1. tetragonal RbCd2As2H in I4mm: r²SCAN with independent particles and r²SCAN's gap, at long wavelengths static birefringence Δn (IPA) 0.006, independent-particle refractive index in the long-wavelength limit 3.05
2. monoclinic RhIrO4 in P2_1/c: r2SCAN meta-GGA average volume per atom 10.5 Å3/atom
3. monoclinic LaSBr in P2_1/c: r²SCAN, of the electrons alone birefringence δ 0.144, refractive index n 2.208
4. orthorhombic K2Te3 in Pnma: r2SCAN meta-GGA total (electronic + ionic) dielectric constant 13.1
5. trigonal Lu2O2Te in P-3m1: r2SCAN meta-GGA average volume per atom 18.0 Å3/atom
6. rhombohedral Li8PbO6 in R-3: a calculation of effective masses (r²SCAN on HSE06's structure, without spin-orbit coupling) mh* along the lightest direction 2.07 mₑ, mh* along the heaviest direction 5.52 mₑ, energy separation between the highest and second-highest valence bands at the VBM k-point 0.20 eV, smallest splitting between the lowest and next conduction bands near the conduction band minimum 4.47 eV, closest approach in energy of the top valence band to the next lower band around the VBM 0.00 eV
7. hexagonal Cs6PtTe2 in P-62m: r²SCAN, of the electrons alone, at long wavelengths birefringence δ 0.025, refractive index n 2.090
8. rhombohedral LiScTe2 in R-3m: r²SCAN+rVV10 total magnetic moment per atom 0.00 Bohr magnetons per atom